DFT results

Q: What does HSE06 give for Ca on Mo's site in 2H-MoTe2 (P63/mmc)?
A: The ZPL (h⁺ capture at q = -2) is 0.81 eV, the Franck-Condon shift d_FC for capture of a hole by a center of charge -2 is 0.04 eV, the emission maximum assuming radiative hole capture by a center of charge -2 is 0.77 eV and the emission linewidth at 300 K for hole capture by the -2 charge state is 0.11 eV.

Q: What does ωB97M-V/SMD//B3LYP-D4 give for the reaction in which HO2⁻ in water oxidizes the silicon–silicon bond of the Si model cluster SiH2(SiH3)-SiH3 (4 further explicit waters, etchant at 1 mol/L, multistep oxidation) (remark: this method missed its lab check)?
A: The G(reactant complex) − G(separated reactants) at 25 °C is 17.3 kJ mol⁻¹, the relative Gibbs energy of TS1 (Si-O formation, 25 °C, separated reactants taken as zero) is 32.1 kJ mol⁻¹, the Gibbs free energy of the intermediate (bond intact) relative to the separated reactants at 25 °C is 17.2 kJ mol⁻¹, the ΔG(TS2) vs. separated reactants (Si–O formation, Si–Si and O–O scission, H transfer, 25 °C) is 51.8 kJ mol⁻¹ and the free energy of the product complex with respect to the isolated reactants at 25 °C is -492.8 kJ mol⁻¹.

Q: What does r2SCAN+rVV10 give for B1-phase ZnS with Mg occupying 8.33% of cation sites (stress-free, one quasi-random Zn44Mg4S48 cell) (remark: not checked against measurements)?
A: The cell length a is 5.067 Å.

Task: estimate the PBEsol on r2SCAN geometries result for Zn migration by the interstitial mechanism in MoN (Pnma) (axes b < c < a) (remark: not checked against measurements; the perfect host can distort, which makes this less sure).
Answer: E_m along [010] 1.91 eV, in-plane migration barrier, (100) plane 1.97 eV, migration barrier in all three dimensions 3.15 eV and solution energy at the highest saddle point, relative to bulk Zn 9.11 eV